Calculated properties

In3Ga3SeTe5 (Cm) by PBEsol+D3 => calculated largest spacing between adjacent energy levels near the Fermi level 0.792 eV, calculated E_gap (HOMO-LUMO) 0.792 eV
Pd8Cu2In (C2/m), (100) surface, 19.8 Å film by SOGGA => workfunction 4.8 eV
tungsten digermanide (WGe2) (I4/mmm), (101)-oriented surface, 12.3 Å thick film by LDA => workfunction 4.9 eV
zinc blende mercuric selenide, Na substituting for Hg, substitution level 1/16 by PBEsol => calculated E_gap (HOMO-LUMO) 0.000 eV
PtIn2 (Fm-3m), Pd substituting for In, 1 in 16 by PBEsol (remark: doubtful) => ΔE_sub 0.6 eV
intermetallic V2W (10-10) (P-3m1), 3.7 Å thick film by HSEsol => calculated band gap 0.0 eV
NbW2S4Te2 (Cm), sheet, 2 layers by r²SCAN => workfunction 5.5 eV
ordered Mg0.5Cd0.5O (Pmmn) by MS0 => effective mass of electrons 0.24 m₀